Calculations on CsAlBiH [P3m1, trigonal] with r2SCAN+D3(BJ)-ATM (remark: without LO-TO splitting) yield a highest zone-center phonon of 1654 cm⁻¹.
Calculations on NaRhS$_{2}$ [P-3m1, trigonal] (ε_[11-20] = +2%, uniaxial) with r2SCAN (remark: without LO-TO splitting) yield a highest zone-center phonon of 323 cm⁻¹.
Calculations on ilmenite-type MnNiO$_{3}$ with r2SCAN (remark: without LO-TO splitting) yield a highest zone-center phonon of 665 cm⁻¹.
Calculations on ZrRuCoGa [F-43m] with HISS (remark: without LO-TO splitting) yield a highest zone-center phonon of 252 cm⁻¹.
With SevenNet-0 (machine-learned potential), we obtain for BaGe$_{2}$Sn$_{3}$ [P6/mmm, hexagonal] (remark: without LO-TO splitting) a highest zone-center phonon of 117 cm⁻¹.
Calculations on Ag2CdGeSeTe3 [Cm] with PBEsol (remark: without LO-TO splitting) yield a highest zone-center phonon of 235 cm⁻¹.
With PET-MAD-S 1.6 (machine-learned potential), we obtain for MgHg$_{7}$SSe$_{7}$ [P3m1, trigonal] (at the lattice parameters of MgCd$_{7}$SSe$_{7}$) (remark: without LO-TO splitting) a highest zone-center phonon of 306 cm⁻¹.
With PET-OMat-S+D3(BJ) (machine-learned potential), we obtain for Mg$_{2}$HgZn$_{2}$Se$_{5}$ [R3m, rhombohedral] (+3% [11-20] uniaxial strain, lateral dimensions fixed) (remark: without LO-TO splitting) a highest zone-center phonon of 316 cm⁻¹.
Calculations on AlW$_{3}$ [P4/mmm, tetragonal] with HSE06 (remark: without LO-TO splitting) yield a highest zone-center phonon of 353 cm⁻¹.
With PBEsol, we obtain for Au$_{2}$AgZn [P4/mmm, tetragonal] (external pressure of 12 GPa) (remark: without LO-TO splitting) a highest zone-center phonon of 210 cm⁻¹.
With HSEsol, we obtain for Na2AuCl [Fm-3m] (remark: without LO-TO splitting) a highest zone-center phonon of 146 cm⁻¹.
With r2SCAN, we obtain for Ba$_{2}$Pd$_{3}$ [Immm, orthorhombic] (remark: without LO-TO splitting) a highest zone-center phonon of 151 cm⁻¹.
Calculations on Ti$_{2}$NbC$_{2}$Si [P6$_{3}$mc, hexagonal] with PET-OMAD-S (machine-learned potential) (remark: without LO-TO splitting) yield a highest zone-center phonon of 650 cm⁻¹.
Calculations on FeCo$_{3}$Mn$_{4}$ [Im-3m, cubic] with PBEsol (remark: without LO-TO splitting) yield a highest zone-center phonon of 321 cm⁻¹.
With r2SCAN, we obtain for Hf$_{4}$AlPb [I422, tetragonal] (remark: without LO-TO splitting) a highest zone-center phonon of 368 cm⁻¹.
With PBEsol, we obtain for CaLa$_{2}$SnO$_{6}$ [R3, rhombohedral] (remark: without LO-TO splitting) a highest zone-center phonon of 611 cm⁻¹.